Q: What does r²SCAN+SOC give for Mg2ZrIn5 [C222] (remark: doubtful: it includes the strain energy of another functional's geometry)?
A: The MgZr3–MgIn3 mixing energy (I4/mmm endmembers as reference) is -97.51 meV/atom.